First-principles data

Crystal, Symmetry, Theory, Mean nearest-neighbour (NN) separation for beryllium [Å], Mean nearest-neighbour (NN) separation for magnesium [Å]
Cd4MgBeS2Se4, Cm, HSE06, 2.090, 2.408